Simulation summary

amorphous InGaZnO4 with a low mass density of 5.53 g cm⁻³, O atom (bonded to 1 In, 1 Ga and 2 Zn at 1.95 to 2.14 Å), quenched sample no. 7, free of defects
functional: HSE06 on r2SCAN geometries
remark: such values missed their lab check; a learned potential made the glass
C_Q(¹⁷O): 2.06 MHz